TbRu4Au (F-43m)
functional: DFT (PBEsol)
density: 13.04 g/cm³
mean distance to the nearest neighbour: 2.714 Å
lattice constant a: 7.288 Å
mean distance from the Ru site to its 6 nearest neighbours: 2.577 Å

TiPtO₄ (C2/m)
functional: DFT-LDA
remark: doubtful
electron effective mass: 2.36 m_e